| compound | symmetry | theory | remark | magnetization M [Bohr magnetons per atom] |
|---|---|---|---|---|
| Lu₂TlPb₂ | P4/mbm | DFT (r2SCAN) | - | 0.00 |
| Ca6Cu2Sn2Se9 | R-3m | DFT (r2SCAN) | - | 0.00 |
| LiPbGaF₆ | P3̄1c | DFT (PBE) | - | 0.00 |
| CaLu4CoO8 | Pmc21 | r²SCAN+U | the magnetic order is undecided | 0.21 |
| Cs₃Ru₂Cl₉ | R3m | r²SCAN+U | - | 0.00 |
| Sr₂ZnTeO₆ | R3̄m | DFT (r2SCAN) | - | 0.00 |
| K₂Cr₂NF₅ | P4/mmm | r²SCAN+U | - | 0.00 |
| iron(III) oxychloride (FeOCl) | P4/nmm | r²SCAN+U+rVV10 | - | 0.00 |
| BaAg₂Se₂ | P3̄m1 | HSEsol | - | 0.00 |
| Cs2MgBr4 | Pnma | r²SCAN+rVV10 | - | 0.00 |
| KTcO(PO₄) | C2/c | hybrid DFT (HSE06) | - | 0.00 |
| GaTaF₆ | P1̄ | DFT (r2SCAN) | - | 0.25 |
| ScWIr2B2 | P-62m | DFT (r2SCAN) | - | 0.00 |
| Li2FeO3 | R-3c | DFT (r2SCAN) | - | 0.00 |
| NbTc | Pm-3m | DFT (r2SCAN) | - | 0.00 |
| aluminium antimonate (AlSbO₄) | P2₁2₁2 | DFT (PBE) | - | 0.00 |